- CF adsorbed on Ir(111), with a quarter layer of O in fcc hollows (2×2), coverage 0.98 per nm², reacted: split into CO (with O from the surface, on Ir) and F (on Ir), 1 C-F bond opened: vdW-DF2 (remark: not checked against measurements; other products may be lower) reactive adsorption energy from the gas (negative if exothermic) -5.64 eV
- gaseous ZnMe2, name: dimethylzinc: ωB97X-D3(BJ) Hirshfeld charge on the Zn atom 0.50 e, Hirshfeld charge on each methyl ligand -0.25 e
- gas-phase reaction BHMe2 → BMe2 + H: r2SCAN-D4//PBE0-D3(BJ) (remark: not checked against measurements) bond dissociation enthalpy at 298 K 411.5 kJ/mol
- freestanding ZrO2 membrane with (001) faces and 8 cation layers, derived from the monoclinic P21/c polymorph, before adsorption: r2SCAN+rVV10 (remark: not checked against measurements; the k-mesh can miss a band edge) ionisation energy (mean of both faces) 7.32 eV, electron affinity (mean of both faces) 3.37 eV, theoretical band gap (counting any surface states) 4.0 eV
- Ge_Sn in a puckered SnSe single layer without substrate: r2SCAN+rVV10 (remark: a lower bound, as the guest's own compounds aren't counted; not checked against measurements) formation energy when neutral (Sn-rich, with Ge from diamond-structure Ge) 0.52 eV, formation energy when neutral (Se-rich, with Ge from diamond-structure Ge) -0.13 eV
- baddeleyite-type HfO2, Mo interstitial (Mo_i), charge +3, spin 1/2, about C1 symmetry, nucleus: Hf with 7 O at 2.06 to 2.21 Å, 2.89 Å from the atom with the most spin: PBEsol on HSE06 geometries (remark: hardly checked against measurements for such a metal; the isotropic part lacks core polarization) isotropic ¹⁷⁷Hf hyperfine coupling a -3.82 MHz, axial ¹⁷⁷Hf hyperfine coupling b (A∥ = a + 2b) 2.57 MHz
- gaseous SiCl3(O2CH), name: trichloro(formato)silane: binary-encounter-Bethe (BEB) theory on Hartree-Fock orbitals with an ωB97M-V threshold (remark: not checked against measurements) peak total electron-impact ionization cross section 14.9 Å², electron energy at the peak of the ionization cross section 81 eV
- adlayer of Cp on Si-terminated hexagonal MoSi2(10-11), surface cell area 1.78 nm²: optB88-vdW//rev-vdW-DF2 (remark: not checked against measurements; the surface itself rearranges) mean formation energy per adsorbate (2.2 per nm², against CH4(g) and H2(g)) 5.46 eV, mean formation energy per adsorbate (2.8 per nm², against CH4(g) and H2(g)) 5.52 eV, mean formation energy per adsorbate (3.4 per nm², against CH4(g) and H2(g)) 5.52 eV, mean formation energy per adsorbate (3.9 per nm², against CH4(g) and H2(g)) 5.59 eV, mean formation energy per adsorbate (4.5 per nm², against CH4(g) and H2(g)) 5.68 eV, mean formation energy per adsorbate (5.6 per nm², against CH4(g) and H2(g)) 6.12 eV
- SiHI2* → SiHI* + I* on the Si-terminated NiSi2(111) surface: harmonic transition-state theory on rev-vdW-DF2 (remark: this method missed its lab check on barriers) log10 of the forward rate constant in s⁻¹ (200 °C) 7.1, log10 of the forward rate constant in s⁻¹ (300 °C) 8.0, log10 of the forward rate constant in s⁻¹ (400 °C) 8.7, log10 of the backward rate constant in s⁻¹ (300 °C, per site at unit coverages) 7.0
- bare Cu(111): r2SCAN+rVV10 work function 4.9 eV
- amorphous phase of In-Ga-Zn-O with 1:2:1 cation stoichiometry, Ga atom (bonded to 4 O; 2.86 Å from the defect) at interstitial H (charge -1; as a hydroxyl; nearest metals Ga at 2.3 Å, In at 2.5 Å, Ga at 2.6 Å, In at 2.8 Å and Ga at 2.9 Å): HSE06 on r2SCAN geometries (remark: such values missed their lab check; a learned potential made the glass; it may ionize in a larger cell; metals trap two of the electrons, and in HSE06 such forms are almost never as stable as charge +1; includes a lasting rearrangement of the glass) quadrupole coupling C_Q of ⁷¹Ga 18.8 MHz
- Pt(MeCp)Me3 adsorbed on hydroxylated anatase TiO2(001), with 4.7 terminal OH per nm², adsorbed without dissociation, 0.78/nm²: r2SCAN+rVV10 (remark: the real surface's reconstruction is left out) deformation energy of the surface 0.09 eV, deformation energy of the adsorbate 0.07 eV, interaction energy of the deformed adsorbate and surface -0.92 eV, nonlocal dispersion term of the adsorption energy -0.43 eV
- a-In-Ga-Zn-O (In:Ga:Zn = 4:1:1) containing an H_i defect, structure 4, 174 atoms per cell: HSE06 + transition-state theory with r2SCAN prefactors (remark: a learned potential made the glass; the activation energy is too high, to judge by measurements) log10 of the defect's diffusivity in cm²/s (charge +1, at 100 °C) -19.6, log10 of the defect's diffusivity in cm²/s (charge +1, at 200 °C) -15.6, log10 of the defect's diffusivity in cm²/s (charge +1, at 300 °C) -13.0, log10 of the defect's diffusivity in cm²/s (charge +1, at 400 °C) -11.2
- Ru(0001), with a full layer of H in fcc hollows, N atom (in C10H31N5Ta, which has no bond to the surface; bonded to 2 C and Ta; N-C 1.45 Å, N-Ta 1.99 Å; one of 3 alike) of reacted Ta(NMe2)5 (turned into C10H31N5Ta (with H from the slab, with no bond to the surface)), coverage 0.99 per nm²: r2SCAN ΔSCF on r2SCAN+rVV10 geometries (remark: not checked against measurements; other products may be lower) initial-state part of the N 1s shift (relative to N bonded to 2 C and Ta in gaseous Ta(NMe2)5, the mean over its unlike such atoms, after adding the adsorbate-free surface's work function) 3.29 eV
- beryllium-doped wurtzite ZnO (8.33% of cation sites), (0001) thin film under 0% biaxial strain, one quasirandom Zn44Be4O48 supercell, monodomain state: GGA-PBEsol (remark: not checked against measurements) elastic constant C11 212 GPa, elastic constant C12 124 GPa, elastic constant C13 110 GPa, elastic constant C33 227 GPa, elastic constant C44 40 GPa
- a rearranged form of amorphous SiO2 with free OH, after adsorbing 5.5 HF per nm², 1.45 nm² cell: r2SCAN+rVV10 (remark: a rebuilt layer, which a real surface needn't reach; one patch of a glass that a learned potential made) mean Bader charge before the modification (lifted surface Si bonded to 2 F of the added atoms) 3.32 e, mean Bader charge after the modification (lifted surface Si bonded to 2 F of the added atoms) 3.37 e, mean length of the intact back bonds to O before the modification (lifted surface Si bonded to 2 F of the added atoms) 1.643 Å, mean length of the intact back bonds to O after the modification (lifted surface Si bonded to 2 F of the added atoms) 1.605 Å
- W (110), bare, reaction HfCp2Me2 → Hf(C5H5)2Me* + Me* (HfCp2Me2 = bis(cyclopentadienyl)dimethylhafnium) at a full inhibitor layer of butanal (bound by butanal → C4H7O* + ½ H2; 4.0 per nm²), less one molecule per cell,, A = 1.48 nm², P = 10 Pa: transition-state theory on optB88-vdW//r2SCAN+rVV10 (remark: not checked against measurements; a higher saddle may lie on the way; from a constrained structure, not a true saddle; other bonds change too; the inhibitors move aside, over an unknown barrier; the top may be a constrained point on the way into the layer; with estimated vibrations) Arrhenius activation energy of the reaction from the adsorbed state (250 °C) 0.56 eV, log10 of the rate constant of the reaction from the adsorbed state in s⁻¹ (250 °C) 6.7, log10 of the reverse rate constant in s⁻¹ (250 °C) 0.6, log10 of the reaction probability per collision (250 °C) -2.8
- amorphous In-Ga-Zn oxide (In:Ga:Zn = 3:1:1), O atom (neighbours Zn at 1.96 Å (which has 4 O), Zn at 2.06 Å (5 O), In at 2.08 Å (5 O), Zn at 2.14 Å (4 O)), defect-free, quenched sample 4, 1 eV broadening, energy scale calibrated to ZnO's measured peak: r2SCAN with half a core hole (remark: such values missed their lab check; a learned potential made the glass) onset of the O K-edge absorption (where the cross-section reaches 0.25 Mb) 530.93 eV, centroid of the O K-edge absorption (over 528 to 548 eV) 538.68 eV, peak energy of the O K-edge absorption (1st of 3 peaks) 534.6 eV, peak energy of the O K-edge absorption (2nd of 3 peaks) 537.3 eV, peak energy of the O K-edge absorption (3rd of 3 peaks) 544.5 eV
- bixbyite In2O3 (space group Ia-3), P on In's site, C2-symmetric In site, charge +2, no free-carrier scattering, 1e20 defects/cm³: HSE06 (partly with r2SCAN force constants) + T-matrix and Boltzmann transport (remark: the same calculation in r2SCAN missed its lab check on dopants that give free carriers; the defect's scattering is probably a little low) lattice thermal conductivity at 300 K (free paths limited by boundaries to 20 nm) 2.86 W/(m K), lattice thermal conductivity at 300 K (free paths limited by boundaries to 100 nm) 4.06 W/(m K), lattice thermal conductivity at 300 K (free paths limited by boundaries to 1000 nm) 6.24 W/(m K)
- Ga-Zn-O in the amorphous phase (Ga:Zn at. ratio 1:2), Zn atom (neighbours O at 1.85, 1.94, 1.96 and 2.06 Å; nearest metal Zn at 2.75 Å; 4.87 Å from the defect) at an O vacancy holding one H (charge 0; as H on metal; the missing O was bonded to 2 Ga and 1 Zn; nearest metals Zn at 1.6 Å, Ga at 1.8 Å, Zn at 3.0 Å, Ga at 3.0 Å and Zn at 3.4 Å): r²SCAN (remark: not checked against measurements; a learned potential made the glass; the isotropic part lacks core polarization; this form is never the stable one in HSE06) isotropic ⁶⁷Zn hyperfine coupling -6.3 MHz, principal ⁶⁷Zn hyperfine value (smallest in size) -5.7 MHz, principal ⁶⁷Zn hyperfine value (middle in size) -6.2 MHz, principal ⁶⁷Zn hyperfine value (largest in size) -6.9 MHz
- the aqueous cleavage of the Si-O bond of Si(OSiH3)F2-OSiH3 (a cluster model of SiO2) by NH2O⁻, 3 further explicit waters, etchant at 1 mol/L, associative path: r2SCAN-D4/SMD//B3LYP-D4 (remark: this method missed its lab check; the change with temperature is unreliable) log10 of the Eyring rate per bond in s⁻¹ (80 °C, 1 mol/L of etchant) 3.5
- gas-phase dissociation BCl2(NEtMe)⁺ → BCl2 + NEtMe⁺ (rearranged): ωB97M-V//ωB97X-D3(BJ) (remark: not checked against measurements) dissociation energy at 0 K 1.61 eV
- hydroxylated α-Al2O3(0001), with 15.3 bridging OH per nm², ordered monolayer of the silanetriol C2H8O3Si (O-H* + R-Si(OH)3 → O-Si(OH)2R* + H2O, R = ethyl), 3.41 molecules per nm², 2 per cell: r2SCAN+rVV10 on rev-vdW-DF2 geometries (remark: this kind of calculation missed its lab check; such changes were mostly too negative; the silanes aren't cross-linked) change in work function on coating (the step in the vacuum level, with no band bending) 1.49 eV
- monoclinic Ga1 In1 O4 Zn1 (space group P2/m), defect pair of a Ga vacancy and In-site W (V_Ga–W_In), Ga and Zn ordered in rows, charge +1, spin 1/2, on the In site with 6 O at a mean 2.19 Å, about C1 symmetry, nucleus: Zn with 4 O at 1.94 to 2.00 Å, 1.97 Å from the atom with the most spin: HSE (remark: not fully relaxed; the isotropic part lacks core polarization) principal ⁶⁷Zn hyperfine value (smallest in size) -13.9 MHz, principal ⁶⁷Zn hyperfine value (middle in size) -16.8 MHz, principal ⁶⁷Zn hyperfine value (largest in size) -21.2 MHz
- C16 CuAl2, Cu-site Nb (Nb_Cu): RPBE (remark: not checked against measurements) relaxation volume 14.2 Å³, slope of the formation energy with tensile biaxial strain in the (001) plane -101 meV/%, slope of the formation energy with tensile strain under uniaxial stress along [100] -32 meV/%
- C2H6 adsorbate on Ni-terminated δ-Ni2Si(100) (lattice axes b < a < c): rev-vdW-DF2 zero-point energy change on adsorption 0.01 eV, net Bader charge on the adsorbate 0.01 e, work function change on adsorption (one adsorbate per 1.05 nm²) -0.44 eV, highest harmonic wavenumber of the adsorbate 3016 cm-1
- cubic B1 N1 (space group F-43m), B-on-N antisite defect (B_N), most stable geometry for each charge state: HSE (remark: the spin is unsure; not checked against measurements) transition level above the valence band top at a hydrostatic volume change of -1.5% (0/-1) 2.564 eV, transition level above the valence band top at a hydrostatic volume change of +1.5% (0/-1) 2.543 eV, transition level above the valence band top at -2% biaxial strain in the (001) plane in the most favourable orientation (0/-1) 2.544 eV, transition level above the valence band top at +2% biaxial strain in the (001) plane in the most favourable orientation (0/-1) 2.317 eV, transition level above the valence band top at +1% strain under uniaxial stress along [110] in the most favourable orientation (0/-1) 2.530 eV
- amorphous phase of In-Ga-Zn-O with 2:2:1 cation stoichiometry, O atom (bonded to 4 In; 3.54 Å from the defect) at interstitial H (charge +1; as a hydroxyl; nearest metals In at 2.3 Å, In at 2.6 Å, In at 2.7 Å, In at 2.7 Å and Ga at 3.0 Å): HSE06 on r2SCAN geometries (remark: such values missed their lab check; a learned potential made the glass; includes a lasting rearrangement of the glass) quadrupole coupling C_Q of ¹⁷O 1.67 MHz
- amorphous In-Ga-Zn oxide (In:Ga:Zn = 5:1:6), In atom (neighbours O at 2.12, 2.14, 2.17, 2.27, 2.33 and 2.41 Å; nearest metal Zn at 3.02 Å), defect-free, quenched sample 4: r²SCAN (remark: not checked against measurements; a learned potential made the glass) initial-state In 1s binding-energy shift (relative to its element's mean in the defect-free film) 0.09 eV
- In-Ga-O in the amorphous phase (In:Ga at. ratio 1:2), Ga atom (bonded to 5 O; 3.47 Å from the defect) at an O vacancy holding two H (charge 0; as two H on metals; the missing O was bonded to 1 In and 2 Ga; nearest metals Ga at 1.9 Å, In at 2.4 Å, In at 3.1 Å, Ga at 3.3 Å and Ga at 3.4 Å): r²SCAN (remark: such values missed their lab check; a learned potential made the glass; includes a lasting rearrangement of the glass; the sign means little, as η is near 1) quadrupole coupling C_Q of ⁷¹Ga 10.8 MHz, field-gradient asymmetry η 0.99
- amorphous Ga2O3 (a-Ga2O3), O atom (bonded to 3 Ga; 3.83 Å from the defect) at an O vacancy (charge +2; the missing O was bonded to 4 Ga; nearest metals Ga at 2.1 Å, Ga at 2.2 Å, Ga at 2.3 Å, Ga at 2.4 Å and Ga at 3.3 Å): r²SCAN (remark: such values missed their lab check; a learned potential made the glass) quadrupole coupling C_Q of ¹⁷O 5.50 MHz, field-gradient asymmetry η 0.29
- gaseous Rh(acac)(C2H4)2, name: (acetylacetonato)bis(ethylene)rhodium: ωB97M-V without VV10//ωB97X-D3(BJ) (remark: not checked against measurements) mean static electronic polarizability 23.3 Å³